[r²SCAN+rVV10] slab model of the orthorhombic Pbcn Hf₀.₅Zr₀.₅O₂ (100) surface (free-standing, 5 cation layers), indexed on a 4.9 × 5.7 × 5.2 Å cell, Hf and Zr in alternate planes, bare (remark: not checked against measurements; it may have no barrier to the lower form; only metastable): surface energy (mean of both faces) = 2.26 J/m2, energy relative to the bulk monoclinic (P21/c) phase = 967.5 meV per cation, energy above the lowest structure found for this film = 176 meV per cation, magnitude of the difference between its faces' vacuum levels = 0.00 eV
[LDA on r²SCAN+rVV10 geometries] vacuum-separated ZrO₂ (100) slab containing 3 cation planes and constructed from the non-centrosymmetric orthorhombic structure (space group Pca2_1), polar axis c, bare (remark: not checked against measurements; it may have no barrier to the lower form; only metastable): surface energy (mean of both faces) = 2.06 J/m2, energy relative to the bulk monoclinic (P21/c) phase = 1141.6 meV per cation, magnitude of the difference between its faces' vacuum levels = 0.21 eV